Computed values

Ru6WTi4Ta (space group Imm2, no. 44); HSE06; theoretical E_gap 0.00 eV